Formula & Symmetry & Theory & Result \\
\hline
CdHgZnTe3 & Cm & DFT-r2SCAN & hole mass (harmonic mean over directions) 0.145 m_e \\
AgInGeTe3S & P1 & DFT-r2SCAN & hole mass (harmonic mean over directions) 0.731 m_e; shear modulus (Hill average) 12.93 GPa; Young's modulus (Hill average) 33.33 GPa; highest zone-centre vibration of the computed cell 342.5 cm⁻¹; energy of mixing from AgInGeS4 and AgInGeTe4 in the I-4 structure 15.08 meV/atom; Poisson's ratio (Hill average) 0.289 \\